{"formula": "Sr2HfTiO6", "sg": "Fm-3m", "xc": "SevenNet-l3i5 (machine-learned potential)", "remark": "doubtful: the cell and its end members may not have kept one structure", "energy of mixing ΔE_mix (reference states: SrTiO3 and SrHfO3, both in space group Pm-3m) [meV per atom]": 5.924}